First-principles data

r²SCAN+U run on Fe2O12Se4Sr in P2/m, No. 10 finished: magnetic transition temperature (MFA) = 44 K, Curie–Weiss temperature = -47 K
r2SCAN run on CuNi9Sc2 in P4/mmm, No. 123 finished: theoretical energy band gap = 0.00 eV
r2SCAN run on Ga4NiPdY2 in Amm2, No. 38 finished: enthalpy of formation = -0.76 eV/atom
r2SCAN run on RhTe in P21/c, No. 14 finished: second-order elastic constant C44 = 70.2 GPa, second-order elastic constant C55 = 58.2 GPa, second-order elastic constant C66 = 55.6 GPa, second-order elastic constant C15 = 29.1 GPa, second-order elastic constant C25 = 4.8 GPa, second-order elastic constant C35 = 15.6 GPa
r²SCAN+rVV10 run on Ag2Br6LiY in R-3, No. 148 finished: enthalpy of formation = -1.35 eV/atom
r2SCAN run on Al3IrZr2 in R-3m, No. 166 finished: plasma frequency ωp = 3.94 eV, Fermi velocity vF (rms) = 4.55 ×10⁵ m/s, product of resistivity and mean free path = 15.4 ×10⁻¹⁶ Ω m², smallest principal plasma frequency = 3.64 eV, highest plasma frequency ωp in any direction = 4.47 eV, resistivity–mean free path product along the best axis = 12.5 ×10⁻¹⁶ Ω m²
r²SCAN with spin–orbit coupling run on CoIrNb2Sn2 in Pm, No. 6 finished: r2SCAN band gap with spin-orbit coupling = 0.89 eV
r2SCAN run on Ag2Ba3Ge3 in Cmcm, No. 63 finished: barium 5d density of states at the Fermi energy per eV per barium atom = 0.49, silver 4d density of states at the Fermi energy per eV per silver atom = 0.078, germanium 4s density of states at the Fermi energy per eV per germanium atom = 0.013, germanium 4p density of states at the Fermi energy per eV per germanium atom = 0.86
HSE06 run on La2LiO6Tc in P21/c, No. 14 finished: theoretical energy band gap = 1.46 eV
r2SCAN run on Ag2HfScSn2 in P3m1, No. 156 finished: reflectivity at 450 nm = 48 %, reflectivity at 550 nm = 49 %, reflectivity at 633 nm = 51 %, reflectivity at 650 nm = 51 %
r2SCAN run on LaSnZr in I4/mmm, No. 139 finished: absorption cross section per unit volume of a small sphere in water from 400 to 700 nm = 16 μm²/μm³, absorption cross section per unit volume of a small sphere in water from 700 to 1350 nm = 5.5 μm²/μm³
r²SCAN+U run on BeF5Fe in Pnma, No. 62 finished: EFG tensor eigenvalue Vzz for Be = -0.021 ×10²¹ V/m², Be-site field-gradient asymmetry parameter = 0.58, Be NQCC (absolute value) = 0.026 MHz, highest nuclear quadrupole resonance frequency of beryllium = 0.014 MHz, EFG tensor eigenvalue Vzz for Fe = 0.178 ×10²¹ V/m², Fe-site field-gradient asymmetry parameter = 0.29
r2SCAN run on Ag2F6GaNa in P21/c, No. 14 finished: band gap Eg neglecting spin-orbit coupling (r2SCAN) = 2.57 eV
r2SCAN run on TaNi4Pt in F-43m finished: incompressibility = 260 GPa
r²SCAN+rVV10 run on As3Ca2La4N2 in I4/mmm, No. 139 finished: width of the photon-energy range with hyperbolic dispersion = 0.46 eV, average interband ε₂ between 800 and 2500 nm = 1.0
r2SCAN run on Ba3Cu6LaO14Y2 in Fmm2, No. 42 finished: net magnetic moment μ = 0.00 μB/atom
r²SCAN+U run on Ti2V4O9 in P-3c1 finished: in-plane (ab) hole effective mass = 5.4 m₀, mh* along c = 2.1 m₀
r²SCAN+rVV10 run on Fr2Se2SnTe in C2/m, No. 12 finished: enthalpy of formation = -0.99 eV/atom
r²SCAN+U run on O22V9 in P21, No. 4 finished: 3d-projected electron count per V site in the occupied bands = 2.9, normalized first moment of the occupied V 3d projected density of states about the VBM = -4.64 eV, 2p-projected electron count per O site in the occupied bands = 4.7, normalized first moment of the occupied O 2p projected density of states about the VBM = -3.82 eV
r2SCAN run on BaK2Nb2O7 in I4/mmm, No. 139 finished: second-order elastic constant C11 = 268 GPa, second-order elastic constant C12 = 68.6 GPa, second-order elastic constant C13 = 48.9 GPa, second-order elastic constant C33 = 137 GPa, second-order elastic constant C44 = 27.7 GPa, second-order elastic constant C66 = 82.0 GPa
r2SCAN run on Au6Ba2PtZn in C2/m, No. 12 finished: barium 5d density of states at the Fermi energy per eV per barium atom = 0.48, platinum 5d density of states at the Fermi energy per eV per platinum atom = 0.36, gold 5d density of states at the Fermi energy per eV per gold atom = 0.087, zinc 3d density of states at the Fermi energy per eV per zinc atom = 0.010
r2SCAN run on B4ScW in Immm, No. 71 finished: G-modulus = 231 GPa, Young's modulus E = 540 GPa, ν = 0.17, ρ = 8.31 g/cc, bulk modulus under hydrostatic loading = 268 GPa, elastic anisotropy index Aᵁ = 0.22
r2SCAN run on IrPt3Si4 in Pm, No. 6 finished: maximum ρλ over the transport axes = 30.3 ×10⁻¹⁶ Ω m²
r2SCAN run on Au3PtSn4Sr2 in P-4m2, No. 115 finished: nearest-neighbour bond length d(Au–Sn) = 2.69 Å, nearest-neighbour bond length d(Pt–Sn) = 2.71 Å, nearest-neighbour bond length d(Sr–Pt) = 3.54 Å